monoclinic HfO₂ (P2₁/c, No. 14), Si-for-Hf substitution next to an In-for-Hf substitution (SiHf–InHf)
functional: PBE0
remark: the host may rearrange around In_Hf–Si_Hf(+1); the host may rearrange around In_Hf–Si_Hf(+2)
(1+/2+) charge transition level above the VBM: 0.58 eV